Simulation summary

Q: What does PBEsol give for Cd3MgO8Zn4 [R-3m]?
A: The ΔE_mix vs. R-3m MgZnO2 and R-3m CdZnO2 is 29.80 meV/atom.